Computed values

formula  case  theory  remark  A_iso(¹³⁹La) [MHz]  ¹³⁹La dipolar hyperfine term A_dip (A∥ = A_iso + 2A_dip) [MHz]
A-La2O3  oxygen divacancy, charge +1, spin 1/2, on the O site with 6 La at a mean 2.73 Å and the O site with 4 La at a mean 2.39 Å, about Cs symmetry, nucleus: La with 6 O at 2.35 to 2.62 Å, 4.02 Å from the atom with the most spin  DD-PBE0 on HSE06 geometries  hardly checked against measurements for such a metal; the orbital term is left out, and may be large; the isotropic part lacks core polarization  152  7.88